Computed values

Task: estimate the HISS result for the (100) surface of AcZnPO (P4/nmm) (18.3 Å film).
Answer: calculated VBM–CBM gap 1.92 eV